First-principles data

formula	symmetry	case	theory	computed bandgap [eV]
Mg3Pt3Zn2	Immm	biaxial ε∥ = +1%, (001) plane	r2SCAN	0.00